Calculated properties

simple cubic selenium (under an applied pressure of 4 GPa) was studied in CHGNet 0.3.0 (machine-learned potential), where its enthalpy relative to the P3221 phase equals 136.8 meV atom⁻¹.
As1 Ga3 In1 Sb3 in P3m1 was studied in PBEsol, where its average volume per atom equals 29 Å³ per atom.
Co1 Sb2 Ti5 in I4/mcm (ε_biax = -3% in the (100) plane) was studied in PET-OMAD-S (machine-learned potential), where its strain energy equals 20.86 meV atom⁻¹ and its ⟨σ_∥⟩ (tension positive) equals -7.010 GPa.
Within PET-MAD-S 1.6 (machine-learned potential), Sn2Si4C5Ge in P3m1 (remark: doubtful: it includes the strain energy of another functional's geometry) is found to have a formation enthalpy of 0.2 eV per atom.